Simulation summary

hexagonal ordered Cs0.5Rb0.5LaO2(11-20) slab in P-6m2, No. 187, t_film = 9.3 Å | HSEsol | ionization energy: 3.25 eV
monoclinic Cu2CdGeSeTe3(010) slab in Cm, No. 8, t_film = 4.3 Å | PBEsol | ionization energy: 5.24 eV